Sc8CS4 [R-3m] by DFT (r2SCAN) => nearest-neighbour bond length d(Sc–C) 2.30 Å, nearest-neighbour bond length d(Sc–S) 2.51 Å